Calculated properties

[r²SCAN+rVV10] 1T-SiTe2 (P-3m1), Mn substituting for Si, 1 in 9 (remark: doubtful): near-Fermi-level density of states (DOS, window half-width ≈ 0.4 eV) = 0.328 states/eV per atom, net spin magnetization integrated over the cell = 2.649 Bohr magnetons